CuCF6 (space group P21) | r²SCAN+rVV10 | enthalpy of formation -1.92 eV atom⁻¹
NiPd₃S (space group R3̄c) | r2SCAN meta-GGA | enthalpy of formation -0.18 eV atom⁻¹
V₃MnNi₈ (space group Fmmm) | r2SCAN meta-GGA | enthalpy of formation -0.19 eV atom⁻¹
Ca₄C₃ (space group C2/m) | r2SCAN meta-GGA | enthalpy of formation -0.07 eV atom⁻¹
WNF (space group P3) | r2SCAN meta-GGA | enthalpy of formation -1.42 eV atom⁻¹
PdZrF₈ (space group P4₂/m) | r²SCAN+rVV10 | enthalpy of formation -2.64 eV atom⁻¹
CaBe₂As₂ (space group P3̄m1) | r2SCAN meta-GGA | enthalpy of formation -0.76 eV atom⁻¹
BC2N (space group R3m) | r2SCAN meta-GGA | enthalpy of formation -0.41 eV atom⁻¹
La₃Hf₄N₃ (space group P2₁/c) | r2SCAN meta-GGA | enthalpy of formation -1.11 eV atom⁻¹
Fe₂RuGe₇ (space group I4/mmm) | r2SCAN meta-GGA | enthalpy of formation 0.08 eV atom⁻¹
CaNb₆Ga (space group P4/nmm) | r2SCAN meta-GGA | enthalpy of formation -0.10 eV atom⁻¹
Mg₆CoFe₁₇O₃₁N (space group P1) | r2SCAN meta-GGA | enthalpy of formation -1.85 eV atom⁻¹
HfO₂ (hafnium oxide) (space group P2₁/m), spin polarisation off | r2SCAN meta-GGA | enthalpy of formation -3.77 eV atom⁻¹ [lab value: HfO2 (phase not stated): formation enthalpy -1120 kJ/mol (298 K)]
ScFeGeTe (space group P3m1) | r2SCAN meta-GGA | enthalpy of formation -0.45 eV atom⁻¹
Sr₅CoP₄ (space group Cmmm) | r2SCAN meta-GGA | enthalpy of formation -1.02 eV atom⁻¹
Cs₁₄(Te₃)(PO₄)₄ (space group P1) | r2SCAN meta-GGA | enthalpy of formation -2.13 eV atom⁻¹